DFT results

C8H18N2Se4 [C2/m] | mBEEF (remark: doubtful: it includes the strain energy of another functional's geometry) | formation energy -0.08 eV per atom
Ba2Ag4In3Ga [P-4m2], -1% uniaxial strain along [110] | PBEsol | volume 25.2 Å³ per atom
Ga<sub>3</sub>Y [Pm-3m], -1% biaxial strain in the (001) plane | r2SCAN (remark: without LO-TO splitting) | highest zone-center phonon 218 cm⁻¹
AsBi<sub>2</sub>Cd<sub>6</sub>Ti<sub>15</sub> [Fmmm] | r2SCAN+D3(BJ)+SOC (remark: doubtful: it includes the strain energy of another functional's geometry) | formation energy -0.16 eV per atom